Calculated properties

Formula; Case; Functional; Remark; Zn 2p3/2 core-level binding energy (CLBE, from the surface's pre-adsorption vacuum level, aligned to one measured peak) [eV]
hydroxyl-covered wurtzite-type ZnO(0001) bearing 5.6 bridge-bonded OH groups per square nanometer; "surface Zn atom (bonded to 3 O; 1.4 Å below the adsorbate-free surface's top heavy atom) beside reacted SiH3(NiPr2) (split into C6H16NSi (on O) and H (on Zn)), coverage 0.92 per nm²"; r²SCAN ΔSCF on r²SCAN+rVV10 geometries; "its lab check passed, but had no case like this; the slab has an unscreened polarization field; the slab's own field lowers the top's lines by roughly 0.2 eV against the substrate's; its calibration, in a metal, may not carry over; other products may be lower"; 1024.94